Computed values

| Crystal | Space group | System | Method | Result |
|---|---|---|---|---|
| rhombohedral Sn₂AsTe | R3m | - | PBEsol | elastic constant C13 29.24 GPa; elastic constant C33 80.39 GPa; elastic constant C44 19.93 GPa; Poisson's ratio (Hill average) 0.320; longitudinal speed of sound in a polycrystal 3.249 km/s; transverse speed of sound in a polycrystal 1.673 km/s |
| monoclinic SnGe₂Si₃N₈ | Cc | - | PBEsol | volume 12.1 Å³/atom |
| KTl | - | (11-20) film, about 11 Å thick | HSE06 | work function 2.52 eV |
| 1T-HfS2 | P-3m1 | sheet, 1 layer | r2SCAN+D3(BJ) | electron affinity 5.04 eV |
| cubic terbium dodecaboride | Fm3̄m | - | PBEsol | net magnetic moment 0.44 μB/atom |
| LaPd₄In₂ | - | thin (101)-oriented layer, about 9 Å thick (on the ordered crystal's own axes), with Sn for the outermost In | PBEsol | work function 4.52 eV |
| tetragonal PbClI | P4/nmm | (100) face, 11.8 Å film | HISS+SOC | electron affinity 4.40 eV |
| rhombohedral Co₆Pd | R3̄m | (112̄0) face, 6.3 Å film | r2SCAN | net magnetic moment 1.67 μB/atom |